DFT results

Calculations on the (010) facet of orthorhombic Hf4CN (No. 65) (15.1 Å film) with GGA-PBEsol yield a surface energy per unit area of 2.33 J m⁻².